Simulation summary

* AlInS2Se (space group Cc): optB88-vdW formation energy from the elements -0.91 eV per atom